Calculated properties

* NbTa3 (space group P4/mmm): PET-OMAD-S (machine-learned potential) atomic volume 18 Å³ per atom
* Mg₃Zn₃SeTe₅ (space group P3m1, #156): B3LYP calculated direct band gap 1.898 eV
* NaGaH₄ (sodium gallium hydride) (space group Cmcm, #63): r2SCAN+D3(BJ) calculated VBM–CBM gap 5.3 eV
* SrNi₂P₂ (space group I4/mmm, #139): LAK DOS within ~0.2 eV of E_F 0.593 states/eV per atom
* 1T-manganese diselenide: r2SCAN+rVV10 DOS within ~0.2 eV of E_F 0.276 states/eV per atom, mean carrier speed at the Fermi energy 4.394 10⁵ m/s, spin polarization around the Fermi energy 79.69 %, maximum atom-resolved spin moment 3.435 μB [observed: MnSe2 (cubic, Pa-3): ordered moment = 5 μB (for Mn, 4.2 K)]
* YZrPd₂Sb₂ (space group P-3m1, #164): DFT (r2SCAN) (remark: without LO-TO splitting) highest optical phonon frequency at Γ 181 cm⁻¹
* PtCuAl (space group Ama2): DFT-PBEsol bulk elastic modulus 186 GPa
* Ba₃Lu₄O₉ (space group R32, #155), +5.4% shear deformation between [11-20] and [1-100]: DFT (r2SCAN) (remark: without LO-TO splitting) highest optical phonon frequency at Γ 692 cm⁻¹
* LiAgTa₂O₆ (space group R3, #146): DFT (r2SCAN) unit-cell edge length a 5.373 Å, unit-cell edge length c 13.85 Å, crystal density 8.237 g/cm3, average nearest-neighbour interatomic distance 1.993 Å
* CdIn₄P₄Se (space group R3m, #160), +2.4% shear deformation between [1-100] and [11-20]: DFT (r2SCAN) (remark: without LO-TO splitting) highest optical phonon frequency at Γ 327 cm⁻¹
* ordered ZnS₀.₇₅Se₀.₂₅ (space group Amm2, #38): DFT-PBEsol (remark: without LO-TO splitting) highest optical phonon frequency at Γ 322 cm⁻¹
* TiCoGe₂Si₂ (space group R3m, #160): DFT-PBEsol bulk elastic modulus 135 GPa
* Pb4S2SeTe (space group Cm): DFT (LDA) (remark: doubtful: the gap is so narrow that the bands may be inverted) electron effective mass m* 0.11 mₑ
* CrB (chromium monoboride) (space group Cmcm, #63), +0.75% shear deformation between [001] and [010]: CHGNet 0.3.0 (machine-learned potential) wavenumber of the lowest-lying optical phonon at the Brillouin zone centre (negative if imaginary) 140.8 cm⁻¹
* Ir₄CuAl₃ (space group P4/mmm, #123): DFT-PBEsol DOS within ~0.2 eV of E_F 0.370 states/eV per atom, Hill-averaged shear modulus G_H 123.9 GPa, Young's modulus (Voigt–Reuss–Hill average) 319.1 GPa, C11 380.8 GPa, C12 186.0 GPa, C13 183.8 GPa
* Nb₄CN₃ (space group P2/m, #10): DFT-PBEsol bulk elastic modulus 334 GPa